r2SCAN meta-GGA run on O vacancy with an extra NH near the interface between amorphous InGaZnO4 and its amorphous SiO2 overlayer (structural model 2), within non-crystalline InGaZnO4, 1.3 Å from interface no. 2 (remark: one site in one model; a lower structure may be missing; not checked against measurements) finished: energy of the passivating reaction with atom exchange against N2 and H2 molecules (negative when exothermic), Fermi level mid-gap in amorphous InGaZnO4 = 1.36 eV, passivation energy by reaction with NH3 and release of H2, negative if exothermic, Fermi level at midgap of amorphous InGaZnO4 = 2.35 eV